DFT results

[WC] rhombohedral Au4 P2 Sr1 in R-3m: near-Fermi-level density of states (DOS, window half-width ≈ 0.2 eV) = 0.220 states/eV per atom
[HSE06] orthorhombic Li1 Na1 Nb2 O6 in Pmm2: calculated band gap = 3.34 eV
[HSE12] tetragonal Co1 La1 Ni1 P2 in I-4m2, ε_biax = +2% in the (001) plane, all other strains zero (remark: doubtful: it relaxed to a cell whose proportions differ from the given one's by over 8%): net magnetization = 0.44 μB per atom
[HSE06] rhombohedral sodium bismuth titanate in R3 (remark: doubtful: two programs disagree under PBEsol): E_form = -2.50 eV atom⁻¹